ZB AlN with O at 12.5% of the anion sites and charge-balancing vacancies at 4.17% of the cation sites, unstrained Al₄₆N₄₂O₆ supercell by LDA (remark: not checked against measurements) => lattice constant a 4.335 Å
low-density amorphous InGaZnO₄ (4.75 g/cm³), Ga atom (neighbours O at 1.76, 1.84, 1.86 and 1.89 Å; nearest metal Ga at 2.81 Å), undefected host, quenched structure no. 5 by LAK ΔSCF on r2SCAN geometries (remark: not checked against measurements; a learned potential made the glass) => Ga 2p XPS binding energy shift vs. the mean over Ga atoms in the defect-free film -0.27 eV
the reaction Ni(acac)2(g) + 4 SiH2I2(g) → NiSi2(s) + 2 CH3C(O)CHCCH2(g) + 2 SiI2(g) + H2(g) + 2 H2O(g) + 4 HI(g), acac: acetylacetonate by ωB97M-V with measured sublimation enthalpies and rev-vdW-DF2's formation energy of the solid (remark: this method missed its lab check) => ΔH(298 K) of reaction 6.95 eV
beta-Si₃N₄, P–H complex (P_Si–Hᵢ), charge -1, spin 1/2, about C1 symmetry, nucleus: P with 2 N at 1.74 to 1.76 Å, part of the defect and with the most spin by DD-PBE0 on HSE06 geometries (remark: this charge is never the stable one; the isotropic part lacks core polarization) => isotropic ³¹P hyperfine coupling constant 299 MHz, b(³¹P) (A∥ = a + 2b) 274 MHz
(101) face of alpha-cristobalite SiO₂ carrying 4.9 hydroxyls per square nanometre as single silanols, Sn atom (in C4H12N2Sn; bonded to 2 N, and to O of the surface) of the adsorbed product of the step O-Sn(NMe2)3* + H → O-Sn(NMe2)2* + HNMe2 (earlier: Sn(NMe2)4 binds at O-H and loses NMe2 as HNMe2), adsorbed at a surface density of 0.61 × 10¹⁴ per cm² by r2SCAN on r2SCAN+rVV10 geometries (remark: the product may have lower forms) => Bader charge on Sn in the ground state 1.45 e, QTAIM charge of Sn in the presence of the core hole, including the hole's charge 1.81 e, ground-state spin moment on the tin atom 0.12 μ_B, spin moment on the tin atom in the core-hole final state 0.01 μ_B, screening electrons gained by the adsorbate with the core hole (Bader count, which overstates charge transfer) 0.18
the gas-phase ligand exchange ZrCl4 + SiH2Cl2 → ZrHCl3 + SiHCl3 by transition-state theory with Eckart tunneling on PW6B95-D3(BJ)//ωB97X-D3(BJ) (remark: not checked against measurements; a lower saddle may exist) => decadic logarithm of the reaction rate constant in cm³ per molecule per second at 100 °C in the high-pressure limit -27.4, decadic logarithm of the reaction rate constant in cm³ per molecule per second at 200 °C in the high-pressure limit -24.8, decadic logarithm of the reaction rate constant in cm³ per molecule per second at 300 °C in the high-pressure limit -23.0, decadic logarithm of the reaction rate constant in cm³ per molecule per second at 400 °C in the high-pressure limit -21.7
elementary step CHC* + * → C2* + H* on Pt(111) by harmonic transition-state theory on rev-vdW-DF2 (remark: this method missed its lab check on barriers) => log10 of the forward rate constant in s⁻¹ at 200 °C -1.7, log10 of the forward rate constant in s⁻¹ at 300 °C 1.0, log10 of the forward rate constant in s⁻¹ at 400 °C 2.8, log10 of the reverse rate constant in s⁻¹ at 300 °C, per site at unit coverages 7.0
clean RuAl(110) surface, O atom (in OS; bonded to S, and to Al and Ru of the surface) of reacted SOCl2 (split into OS (on Al and Ru) and 2 × Cl (on Al and Ru)), adsorbed at a surface density of 1.00 × 10¹⁴ per cm² by RPBE ΔSCF on r2SCAN+rVV10 geometries (remark: not checked against measurements; other products may be lower) => ΔBE(O 1s) vs. O bonded to S in SOCl₂(g) (adsorbate-free surface work function Φ added) -4.22 eV
gaseous tetrakis(ethylmethylamido)titanium (Ti(NEtMe)4), Ti atom (bonded to 4 N), free molecule by RPBE ΔSCF on r2SCAN+rVV10 geometries (remark: its calibration, in a metal, may not carry over; less sure for a transition metal in a compound) => Ti 2p3/2 CEBE (vs. vacuum, calibrated to one measured line) 460.27 eV
amorphous In-Zn-O with In:Zn = 1:5, Zn atom (bonded to 4 O; 3.60 Å from the defect) at an O vacancy holding one H (charge +1; as H on metal; the missing O was bonded to 3 In; nearest metals In at 2.1 Å, In at 2.2 Å, In at 2.9 Å, In at 3.5 Å and Zn at 3.6 Å) by LAK on r2SCAN geometries (remark: such values missed their lab check; a learned potential made the glass) => C_Q(⁶⁷Zn) -16.5 MHz
HCl/a-HfO₂ at 0.8 HCl adsorbed per nm², with 6.7 OH per nm² before adsorption, reaction HCl(g) → HCl(surface, split or whole), 1.20 nm² supercell by RPA@PBEsol//r2SCAN+rVV10 (remark: not checked against measurements; a rebuilt layer, which a real surface needn't reach; one patch of a glass that a learned potential made) => coverage-averaged reaction energy, 0 → this coverage -1.58 eV
InP (F4̄3m), stretched along [221], otherwise unconstrained by RPBE => true stress at 15% tensile strain 9.08 GPa, true stress at 17.5% tensile strain 9.34 GPa, true stress at 20% tensile strain 8.97 GPa
SiHMe3 adsorbed on Si(100)-(2×1), with one F on each dimer atom, intact molecule, surface coverage 0.85 nm^-2 by r2SCAN+rVV10 (remark: at best metastable, as a reacted form is lower in r2SCAN+rVV10) => slab deformation energy 0.04 eV, adsorbate deformation energy 0.01 eV, interaction energy (E_int) of the distorted fragments, adsorbate and surface -0.49 eV, adsorption energy contribution from nonlocal vdW correlation -0.25 eV
single Sc atom on freestanding single-vacancy (SV) graphene, one C atom removed, as-landed position, N_sheet = 71 with PBC by r2SCAN+rVV10 => work function of the atom-bearing side 3.70 eV
Ga-adatom-stabilized clean GaN(0001)-(2×2) surface, reaction Al(CH3)3(g) → Al(CH3)2* + CH3* (dissociative adsorption; Al(CH3)2 goes to the Ga rest atom and CH3 to the Ga adatom) at an adatom and the nearest rest atom (bare Ga and bare Ga), 1.05 nm² supercell by r2SCAN+rVV10 => product-state bond length of the newly formed Al–Ga bond 3.00 Å, product-state bond length of the newly formed C–Ga bond 1.97 Å
Si₂H₆(ads) → SiH₃SiH₂(ads) + H(ads) on TiSi₂(111) (C54 phase, Si termination, Br precoverage 8.8 nm⁻²), supercell area of 1.36 nm² by harmonic transition-state theory on rev-vdW-DF2 (remark: this method missed its lab check on clean surfaces' barriers; the surface itself rearranges; the layer has a lower arrangement that the search missed; the search may have missed a lower arrangement of the layer; may include a further rebuilding of the surface; the layer is metastable) => log10 of the forward rate constant in s⁻¹ at 200 °C -3.0, log10 of the forward rate constant in s⁻¹ at 300 °C -0.5, log10 of the forward rate constant in s⁻¹ at 400 °C 1.3
an adlayer of iPr-amd on Al/Co-terminated CoAl(110), 1.6 nm² cell, iPr-amd: N,N'-diisopropylacetamidinate by optB88-vdW//rev-vdW-DF2 (remark: not checked against measurements) => mean energy of formation per adspecies at a surface density of 1.3 nm⁻², relative to CH₄(g), NH₃(g) and H₂(g) 5.00 eV, mean energy of formation per adspecies at a surface density of 1.9 nm⁻², relative to CH₄(g), NH₃(g) and H₂(g) 5.19 eV
gaseous Si(nPr)F3, name: trifluoro(propyl)silane by ωB97M-V//ωB97X-D3(BJ) (remark: not checked against measurements) => first vertical ionization energy 11.72 eV, ionization energy (adiabatic) 10.58 eV
amorphous indium gallium zinc oxide with an atomic ratio of In:Ga:Zn = 1:4:1, O atom (neighbours Ga at 1.82 Å (which has 3 O), Ga at 1.86 Å (5 O), In at 2.11 Å (6 O); 3.04 Å from the defect) at an O vacancy (charge +1; the missing O was bonded to 1 Ga and 2 Zn; nearest metals Ga at 1.8 Å, Zn at 2.0 Å, Zn at 2.3 Å, Ga at 3.2 Å and Ga at 3.5 Å) by LAK on r2SCAN geometries (remark: a learned potential made the glass; this form is never the stable one in HSE06) => Ns↑ − Ns↓ in the atom's PAW sphere 0.005 electrons, p-projected spin density integrated over the atomic PAW sphere 0.033 electrons
reaction Rh(MeCp)(chd)* → Rh(MeCp)* + chd* on Rh(111), chd: 1,3-cyclohexadiene by harmonic transition-state theory on r2SCAN+rVV10//rev-vdW-DF2 (remark: the same calculation in rev-vdW-DF2 missed its lab check on barriers; the energy of spin polarization is rev-vdW-DF2's; the saddle is mainly another motion than the bond's breaking; the slab's lower magnetic state isn't used) => log10 of the forward rate constant in s⁻¹ at 200 °C 2.5, log10 of the forward rate constant in s⁻¹ at 300 °C 4.2, log10 of the forward rate constant in s⁻¹ at 400 °C 5.5, log10 of the reverse rate constant in s⁻¹ at 300 °C, per site at unit coverages -15.6, base-10 logarithm of the reactive sticking coefficient at 300 °C 0.0
H-terminated Si(001)-(2×1) under −1.5% biaxial strain, reaction C (second layer) + Si (top layer) → C (top layer) + Si (second layer) (direct exchange between the top two layers; the two bonded atoms swap places directly, with no adatom or vacancy to help), 2.29 nm² supercell by RPBE//r2SCAN+rVV10 (remark: not checked against measurements) => reaction energy (negative = exothermic) -0.35 eV
Ca/Si co-doped zinc-blende AlN (25% Ca and 25% Si, as fractions of cation sites), 0 GPa, Al₂₄Ca₁₂Si₁₂N₄₈ quasirandom supercell, single configuration by LDA (remark: not checked against measurements) => energy referenced to the wurtzite polymorph 109.9 meV per formula unit
gaseous Ti(OiPr)2, name: diisopropoxotitanium by binary-encounter-Bethe (BEB) theory on Hartree-Fock orbitals with an ωB97M-V threshold (remark: not checked against measurements; Hartree-Fock's electronic state may differ from DFT's) => total ionisation cross section σ_ion for 50 eV electrons 20.7 Å², total ionisation cross section σ_ion for 70 eV electrons 22.3 Å², total ionisation cross section σ_ion for 100 eV electrons 22.1 Å², total ionisation cross section σ_ion for 200 eV electrons 18.0 Å², total ionisation cross section σ_ion for 500 eV electrons 10.8 Å², total ionisation cross section σ_ion for 1000 eV electrons 6.58 Å²
the gas-phase dissociative ionization e⁻ + Rh(NH2)(chd) → Rh(chd)⁺ + NH2 + 2 e⁻, chd: 1,3-cyclohexadiene by ωB97M-V//ωB97X-D3(BJ) (remark: not checked against measurements) => thermochemical threshold Eth(0 K) 9.22 eV